First-principles data

NiTe₂O₆F₂ [P3̄] by r2SCAN+rVV10 => mass per unit volume 5.306 g/cm3, mean distance to the closest neighbouring atom 1.976 Å, unit cell dimension a 5.380 Å, lattice parameter c 5.591 Å, average distance from the Ni site to its 6 nearest neighbors 2.036 Å
Mo3Co3Ag2 [Pmm2] by DFT-PBEsol => mass per unit volume 10.17 g/cm3, mean distance to the closest neighbouring atom 2.433 Å, unit cell dimension a 4.788 Å, b lattice parameter 4.827 Å, lattice parameter c 4.806 Å, average distance from the Ag site to its 12 nearest neighbors 2.693 Å
C₆H₁₈B₃Cl₆N₃Pb₃ [R3c] by r2SCAN+D3(BJ) => mass per unit volume 3.050 g/cm3, mean distance to the closest neighbouring atom 1.402 Å, unit cell dimension a 16.79 Å, lattice parameter c 13.38 Å, average distance from the Pb site to its 4 nearest neighbors 2.366 Å
V₂Ir₃Hg [P4/mmm] by DFT-r2SCAN => mass per unit volume 16.23 g/cm3, mean distance to the closest neighbouring atom 2.613 Å, unit cell dimension a 2.835 Å, lattice parameter c 11.19 Å, average distance from the Hg site to its 12 nearest neighbors 2.953 Å
CrNi₆P [P4/mmm] by DFT-r2SCAN => mass per unit volume 8.373 g/cm3, mean distance to the closest neighbouring atom 2.438 Å, unit cell dimension a 3.529 Å, lattice parameter c 6.929 Å, average distance from the P site to its 12 nearest neighbors 2.444 Å
Fe₄As₃PSe₄ [P1], P1 order with 40% unlike pairs by DFT-HSE06 => mass per unit volume 7.302 g/cm3, mean distance to the closest neighbouring atom 2.308 Å, unit cell dimension a 6.411 Å, b lattice parameter 8.202 Å, lattice parameter c 8.203 Å
LuVN2 [P63/mmc] by DFT-r2SCAN => mass per unit volume 9.895 g/cm3, mean distance to the closest neighbouring atom 2.172 Å, unit cell dimension a 3.057 Å, lattice parameter c 10.53 Å, average distance from the V site to its 6 nearest neighbors 2.140 Å
SrAg3 [R-3m] by DFT-r2SCAN => mass per unit volume 6.807 g/cm3, mean distance to the closest neighbouring atom 2.884 Å, unit cell dimension a 4.708 Å, lattice parameter c 15.68 Å, average distance from the Ag site to its 6 nearest neighbors 2.839 Å
Ag₄Cd₂SiGeSe₄Te₄ [C2] by DFT-HSE06 => mass per unit volume 5.622 g/cm3, mean distance to the closest neighbouring atom 2.529 Å, unit cell dimension a 8.898 Å, b lattice parameter 11.87 Å, lattice parameter c 8.859 Å, lattice angle β of the conventional cell 90.88 °
HfRu3C [Pm-3m], +0.8% biaxial strain in the (110) plane by DFT-r2SCAN => mass per unit volume 12.13 g/cm3, mean distance to the closest neighbouring atom 2.200 Å, minimum first-shell coordination distance d_min of Hf 2.855 Å, longest Hf bond length in the first coordination shell 2.893 Å, ε_⊥ (normal to the (110) plane) -0.525 %
Ni₇Cd [Fm3̄m] by DFT-PBEsol => mass per unit volume 9.542 g/cm3, mean distance to the closest neighbouring atom 2.525 Å, unit cell dimension a 7.142 Å, average distance from the Cd site to its 12 nearest neighbors 2.525 Å
Nb₃Cu₅ [P4/mmm] by DFT-r2SCAN => mass per unit volume 8.868 g/cm3, mean distance to the closest neighbouring atom 2.610 Å, unit cell dimension a 2.734 Å, lattice parameter c 14.94 Å, mean distance between the Nb site and its first-shell neighbors 2.851 Å
B1 yttrium nitride, -1.6% biaxial strain in the (110) plane by DFT-HSE06 => mass per unit volume 6.036 g/cm3, mean distance to the closest neighbouring atom 2.400 Å, minimum first-shell coordination distance d_min of Y 2.400 Å, longest Y bond length in the first coordination shell 2.429 Å, ε_⊥ (normal to the (110) plane) 0.811 %; vs experimental value: unstrained YN (Fm-3m): density = 5.89 g/cm³ (X-ray density)
ScTi₃Co₈ [R3m] by DFT-r2SCAN => mass per unit volume 7.528 g/cm3, mean distance to the closest neighbouring atom 2.456 Å, unit cell dimension a 4.685 Å, lattice parameter c 22.98 Å, average distance from the Ti site to its 16 nearest neighbors 2.772 Å
CoPS [Pmn21] by DFT-HSE06 => mass per unit volume 5.085 g/cm3, mean distance to the closest neighbouring atom 2.169 Å, unit cell dimension a 3.363 Å, b lattice parameter 4.412 Å, lattice parameter c 5.369 Å, shortest distance between cobalt and a neighbouring atom 2.220 Å; vs experimental value: CoPS (pyrite-type derivative, tetragonal): density = 5.08 g/cm³ (298 K, X-ray density)
YGa₃ [Pm3̄m], -3% biaxial strain in the (001) plane by DFT-r2SCAN => mass per unit volume 6.768 g/cm3, mean distance to the closest neighbouring atom 2.912 Å, minimum first-shell coordination distance d_min of Ga 2.912 Å, longest Ga bond length in the first coordination shell 2.982 Å, ε_⊥ (normal to the (001) plane) 1.621 %
La2Al4Si4ON [P4/mmm] by DFT-PBEsol => mass per unit volume 4.206 g/cm3, mean distance to the closest neighbouring atom 2.197 Å, unit cell dimension a 3.928 Å, lattice parameter c 13.51 Å, average distance from the Al site to its 4 nearest neighbors 2.523 Å
TiTe3 [P4/mmm] by DFT-r2SCAN => mass per unit volume 6.192 g/cm3, mean distance to the closest neighbouring atom 3.060 Å, unit cell dimension a 4.327 Å, lattice parameter c 6.168 Å, average distance from the Ti site to its 6 nearest neighbors 3.068 Å
K₂CaMn₂Te₄ [Cm] by DFT-r2SCAN => mass per unit volume 4.055 g/cm3, mean distance to the closest neighbouring atom 2.957 Å, unit cell dimension a 16.89 Å, b lattice parameter 4.471 Å, lattice parameter c 8.540 Å, lattice angle β of the conventional cell 110.4 °
PbCd₂SSe₂ [Imm2] by DFT-HSE06 => mass per unit volume 5.531 g/cm3, mean distance to the closest neighbouring atom 2.667 Å, unit cell dimension a 4.364 Å, b lattice parameter 4.460 Å, lattice parameter c 19.19 Å, average distance from the Pb site to its 4 nearest neighbors 2.893 Å
Ta₂MoS₄Se₂ [P6̄m2] by r2SCAN+rVV10 => mass per unit volume 6.691 g/cm3, mean distance to the closest neighbouring atom 2.490 Å, unit cell dimension a 3.321 Å, lattice parameter c 19.33 Å, average distance from the Ta site to its 6 nearest neighbors 2.469 Å
Hf₂WNi₄Ge₄ [Immm] by DFT-r2SCAN => mass per unit volume 11.31 g/cm3, mean distance to the closest neighbouring atom 2.436 Å, unit cell dimension a 3.908 Å, b lattice parameter 6.285 Å, lattice parameter c 12.74 Å, average distance from the W site to its 6 nearest neighbors 2.668 Å
fcc Ir [Fm-3m], -1.5% biaxial strain in the (110) plane by DFT-r2SCAN => mass per unit volume 22.80 g/cm3, mean distance to the closest neighbouring atom 2.683 Å, minimum first-shell coordination distance d_min of Ir 2.683 Å, longest Ir bond length in the first coordination shell 2.750 Å, ε_⊥ (normal to the (110) plane) 0.955 %; vs experimental value: unstrained Ir (cubic, Fm-3m): density = 22.5 g/cm³
Ag₂CdHfSSe₃ [Amm2] by DFT-r2SCAN => mass per unit volume 5.936 g/cm3, mean distance to the closest neighbouring atom 2.500 Å, unit cell dimension a 8.448 Å, b lattice parameter 8.293 Å, lattice parameter c 12.39 Å, average distance from the Hf site to its 4 nearest neighbors 2.511 Å